ordered Ge0.25Si0.75 [P-4m2, tetragonal], W on the Si site, ordered alloy, Wyckoff position 1c coordinated by 4 Si atoms at 2.36 Å on average by DFT (r2SCAN) => closest tungsten–silicon distance, charge state 0 2.44 Å, magnitude of the W displacement from its lattice site for defect charge 0 0.03 Å